Computed values

Crystal, Case, Method, Remark, ¹¹⁵In NMR quadrupolar coupling parameter C_Q [MHz]
low-density a-InGaZnO₄ (ρ = 5.24 g/cm³), "In atom (bonded to 5 O at 2.06 to 2.23 Å), defect-free quenched configuration #4", r²SCAN with semicore states, "such values missed their lab check, which had only other elements; a learned potential made the glass", -178